r²SCAN run on YBi(AsO4)2(101) slab in No. 119, outermost layer Bi, subsurface 2 O, from the bulk band edges finished: E_vac − E_CBM = 2.10 eV
r2SCAN with HSE06 band edges run on CaSe2O5 in No. 61, O self-interstitial (O_i), in the growth that favours it most finished: formation energy (charge +2, Fermi level at VBM) = 1.85 eV, formation energy (charge +1, Fermi level at VBM) = 1.84 eV, formation energy (charge 0, Fermi level at VBM) = 2.82 eV, formation energy (charge -1, Fermi level at VBM) = 3.94 eV, formation energy (charge -2, Fermi level at VBM) = 6.42 eV
HSE run on clinopyroxene CaZnGe2O6 in No. 15, Sb atom occupying a Ge lattice site (SbGe) (remark: further charges may be stable) finished: (1-/1+) level relative to the valence band maximum = 3.52 eV, (1-/1+) level's depth below the conduction band minimum = 0.98 eV
r2SCAN+rVV10 with HSE06 band edges run on V2O3(SeO3)2 in No. 14, F atom occupying an O lattice site (F_O), site 4e at 0.06 0.54 0.84, in the growth that favours it most (remark: further charges may be stable) finished: midgap formation energy = -0.14 eV
r2SCAN with HSE06 band edges run on Lu3Ga5O12 in No. 230, Cl atom occupying an O lattice site (ClO) finished: number of unpaired electrons in the +1 charge state = 0.00, number of unpaired electrons in the 0 charge state = 1, number of unpaired electrons in the -1 charge state = 0.00
r2SCAN with HSE06 band edges run on ordered Hf0.25Zr0.75O2 in No. 1, Nb atom occupying a Hf lattice site (NbHf) finished: number of unpaired electrons in the +1 charge state = 0.00, number of unpaired electrons in the 0 charge state = 1, number of unpaired electrons in the -1 charge state = 2
r2SCAN+rVV10 with HSE06 band edges run on ordered Hg0.25Cd0.75Te in No. 121, Hg vacancy (VHg), in the growth that favours it most finished: formation energy (charge +2, Fermi level at VBM) = 1.76 eV, formation energy (charge -1, Fermi level at VBM) = 1.90 eV, formation energy (charge -2, Fermi level at VBM) = 2.34 eV
r2SCAN+rVV10 with HSE06 band edges run on Ba3Al3As5 in R-3c, interstitial Ba (remark: further charges may be stable) finished: (1+/2+) level relative to the valence band maximum = 1.10 eV, (1+/2+) level's depth below the conduction band minimum = 0.85 eV